Formula & Symmetry & Functional & Result \\
\hline
Ta$_{4}$VFe$_{3}$ & Pmmm & DFT (r2SCAN) & maximum sphere-projected spin moment 1.63 Bohr magnetons \\
Hf$_{3}$Co$_{4}$Si$_{4}$ & Immm & DFT (r2SCAN) & volume 13.7 Å3/atom \\
SrGeSe$_{2}$ & C2/c & r²SCAN+rVV10 & volume 28.2 Å3/atom \\
BaCu(TeO$_{3}$)$_{2}$ & C2/c & hybrid DFT (HSE06) & theoretical band gap E$_{g}$ 3.91 eV \\
FeZrTe$_{2}$ & Pmna & r²SCAN+rVV10 & average volume of iron atoms by Bader partitioning 13.9 Å^3; average volume of zirconium atoms by Bader partitioning 15.3 Å^3; average volume of tellurium atoms by Bader partitioning 36.7 Å^3 \\
Li2WBr6 & R-3 & r²SCAN+U+rVV10 & electric field gradient (EFG) V$_{zz}$ at lithium nuclei -0.006 ×10²¹ V/m²; (V$_{xx}$ − V$_{yy}$)/V$_{zz}$ at the Li site 0.00; absolute value of the nuclear quadrupole coupling constant of lithium 0.0060 MHz; highest zero-field quadrupole resonance frequency of the Li nuclei 0.003 MHz; electric field gradient (EFG) V$_{zz}$ at tungsten nuclei 30.2 ×10²¹ V/m²; (V$_{xx}$ − V$_{yy}$)/V$_{zz}$ at the W site 0.00 \\
Ta2MnFe3 & R-3m & DFT (r2SCAN) & magnetic moment on the tantalum atom -0.41 Bohr magnetons; magnetic moment on the manganese atom 2.21 Bohr magnetons; magnetic moment on the iron atom 2.28 Bohr magnetons \\
CaPH & P2$_{1}$/m & DFT (r2SCAN) & energy spacing of the two uppermost valence bands 0.00 eV \\
Ra$_{2}$BiAmO$_{6}$ & C2/m & DFT (r2SCAN) & nearest-neighbour bond length d(Am–O) 2.15 Å; nearest-neighbour bond length d(Bi–O) 2.29 Å; nearest-neighbour bond length d(Ra–O) 2.88 Å \\
BaPd$_{5}$Ga$_{3}$ & Cmcm & DFT (r2SCAN) & formation energy per atom -0.68 eV per atom \\
La$_{2}$Au$_{3}$Zn$_{6}$ & P$\bar{6}$2m & DFT (r2SCAN) & volume 20.1 Å3/atom \\
Ca$_{5}$Pd$_{4}$Ag & P4/mmm & DFT (r2SCAN) & lightness in the CIE L*a*b* color space 85; colour parameter a* 3; CIELAB yellow-blue coordinate b* 10; C* (CIELAB color) 10 \\
K2Ca2Si2O7 & P-31m & DFT (r2SCAN) & theoretical minimum vertical gap between the valence and conduction bands 5.82 eV \\
LaCuGaAl & R3m & DFT (r2SCAN) & lightness in the CIE L*a*b* color space 74; colour parameter a* 0.00; CIELAB yellow-blue coordinate b* 3; C* (CIELAB color) 3 \\
CaLa$_{2}$Ag$_{9}$ & R$\bar{3}$m & DFT (r2SCAN) & per-atom electron population of the occupied La(5d) states 2.4; DOS-weighted average of E − E$_{F}$ over occupied La 5d states -2.05 eV; per-atom electron population of the occupied La(4f) states 0.2; DOS-weighted average of E − E$_{F}$ over occupied La 4f states -1.88 eV; per-atom electron population of the occupied Ag(4d) states 9.8; DOS-weighted average of E − E$_{F}$ over occupied Ag 4d states -4.99 eV \\
La$_{2}$AlSi & Amm2 & DFT (r2SCAN) & plasma frequency ω$_{p}$ 2.33 eV; RMS Fermi velocity 3.64 ×10⁵ m/s; resistivity–mean free path product (ρλ) 35.8 ×10⁻¹⁶ Ω m²; plasma frequency along the direction where it is lowest 1.70 eV; ω$_{p}$,max 3.13 eV; ρλ product along the best axis 22.2 ×10⁻¹⁶ Ω m² \\